Calculated properties

Task: estimate the r2SCAN+D4 result for Ba at the Cs position (BaCs) (10-fold site) in CsPH (space group P1) (substitution level 1/12).
Answer: substitution energy 0.09 eV

Task: estimate the PBEsol result for S at the O position (SO) (site 2 of 3) in Sr₂SnO₄ (space group P4₂/ncm) (substitution level 1/16).
Answer: substitution energy 3.61 eV